{"formula": "all-amorphous Al2O3-on-InGaZn4O7 stack", "case": "O atom (bonded to 1 Ga at 1.89 Å and 3 Zn at 1.91 to 2.08 Å; 2.9 Å from the defect's centre; 3.8 Å into the amorphous InGaZn4O7 from the interface) at an O vacancy (charge 0; 1.0 Å into the amorphous InGaZn4O7 from the interface) in a stack", "xc": "HSE06 ΔSCF", "remark": "atoms' shifts narrowly missed their lab check; one small model of the interface; includes a wider rearrangement of the stack; atoms move off their sites", "O 1s core-level shift relative to the same atom in the defect-free structure [eV]": -0.04}